DFT results

Crystal & Space group & Theory & Magnetic moment [Bohr magnetons per atom] \\
\hline
Ca$_2$LaPd intermetallic & Cmcm & r²SCAN & 0.0 \\
F7 N2 Pu2 & Cmmm & r²SCAN+rVV10 & 0.8 \\
YMn3Ni2 & Amm2 & r²SCAN & 0.0 \\
BaTc$_2$F$_{11}$ (barium technetium fluoride) & I4/mcm & r²SCAN & 0.0 \\
Tl$_2$Fe$_2$Cl$_7$ (thallium iron chloride) & Cm & r²SCAN+U+rVV10 & 0.0 \\
Ba$_3$SrMg$_2$ intermetallic & P4/mmm & r²SCAN & 0.0 \\
Ba7 Se5 Te1 & Cmcm & r²SCAN+rVV10 & 0.0 \\
CePt2 & Fd-3m & B3LYP & 0.4 \\
RbUS2 & R-3m & r²SCAN+rVV10 & 0.8 \\
La$_5$PdCu$_2$ intermetallic & I4/mcm & r²SCAN & 0.0 \\
Sr3Cr2O7 & Cmce & r²SCAN+U & 0.0 \\
Ba8Mg2Ag & C2/m & r²SCAN & 0.0 \\